densified form of amorphous SiO₂, one Kr atom, saddle point at a single cell's diffusion bottleneck, in an Si7O7 ring, centered 1.91 Å from the closest atom of the guest-free glass, closest contact d(Kr–O) = 2.63 Å | r2SCAN+rVV10 (remark: the glass is a bond-switching model) | Bader charge on Kr 0.01 e | max. glass-atom displacement 0.75 Å | glass deformation energy E_def 1.44 eV